Computed values

r2SCAN run on diniobium nitride (P-31m, trigonal), Cl at a vacancy trap on the N sublattice, lowest in energy of the symmetry-distinct N sites, Cl–Nb coordination number 6 finished: shortest chlorine-niobium distance = 2.36 Å, Cl–vacancy distance (vacancy on the nearest ideal N site) = 0.00 Å